{"formula": "Ti2Pt2GaSb", "sg": "I-42d", "case": "(110) surface, 8.6 Å film", "xc": "TASK", "ionization energy [eV]": 3.8}
{"formula": "orthorhombic ordered Sn0.25Ge0.75(110)", "sg": "Imm2", "case": "hydrogen-terminated film, 11.9 Å thick", "xc": "PBEsol", "ionization energy [eV]": 4.4}
{"formula": "monoclinic TlGeF2Br", "sg": "P21/m", "case": "2D sheet, 3-layer stack", "xc": "LDA", "ionization energy [eV]": 6.0}
{"formula": "CdHgTe2", "sg": "I-42d", "case": "(110) surface, 6.9 Å film", "xc": "r2SCAN", "ionization energy [eV]": 5.3}